Calculated properties

PbSn4Se5 (I4/mmm), (100) surface, 8.6 Å film
functional: MACE-MPA-0 (machine-learned potential)
surface energy σ: 0.2 J m⁻²

AuAg (Pmmn), (010) surface, 6.1 Å film
functional: revPBE
remark: doubtful: it includes the strain energy of another functional's geometry
surface energy σ: 0.6 J m⁻²

OsCoSb4 (110) surface (P2/m), 11.3 Å film
functional: PET-OMat-S (machine-learned potential)
surface energy σ: 0.8 J m⁻²

orthorhombic PtSi (Pnma), (001) surface, 11.8 Å film
functional: PET-OMat-S (machine-learned potential)
surface energy σ: 1.4 J m⁻²

ordered Ba0.5Sr0.5O (110) surface (P4/mmm), 5.4 Å film
functional: optB88-vdW
remark: doubtful: it includes the strain energy of another functional's geometry
surface energy σ: 0.5 J m⁻²

face-centered cubic Cu (001) surface, 10.9 Å film
functional: DFT-PBEsol
remark: doubtful: it includes the strain energy of another functional's geometry
surface energy σ: 1.8 J m⁻²
measured: Cu (Fm-3m): mean surface energy = 1.72 J/m² (solid at melting point)

WSn2 (0001) surface (P6222), 10.0 Å film
functional: DFT-PBE
surface energy σ: 0.9 J m⁻²

Cu3In2AlO6 (100) surface (C2/m), 14.3 Å film
functional: MACE-MPA-0+D3(BJ) (machine-learned potential)
surface energy σ: 1.9 J m⁻²

rock-salt TiC (Fm-3m), (110) surface, 7.6 Å film
functional: MACE-MPA-0 (machine-learned potential)
surface energy σ: 3.5 J m⁻²
measured: TiC (Fm-3m): mean surface energy = 1.19 J/m² (face)

SrCuP (11-20) surface (P63/mmc), 6.2 Å film
functional: DFT-PBE
surface energy σ: 0.9 J m⁻²

Mg2Cd2HgTeSe4 (C2), (100) surface, 4.8 Å film
functional: PET-OMAD-S (machine-learned potential)
surface energy σ: 0.5 J m⁻²

Ta3CN2 (010) surface (Ama2), 4.5 Å film
functional: PET-OMat-S (machine-learned potential)
surface energy σ: 3.0 J m⁻²